Computed values

Crystal; Case; Method; Remark; Mean adsorption energy per H atom (H taken from gaseous ½ H2, negative if exothermic) [eV]
a layer of atomic H on the Si-terminated CoSi2(111) surface; 10.1 H atoms/nm²; RPBE on rescaled rev-vdW-DF2 geometries; "the same calculation in rev-vdW-DF2 missed its lab check on pure metals; the thin clean slab is slightly more stable with its upper planes slid"; -0.17